Calculated properties

1. Ga2AlNAs2 [Cm]: DFT-PBEsol Debye temperature Θ_D from the average sound velocity 399.4 K
2. Zr2PdPt3Si4 [C222]: MACE-MPA-0 (machine-learned potential) Debye temperature Θ_D from the average sound velocity 303.3 K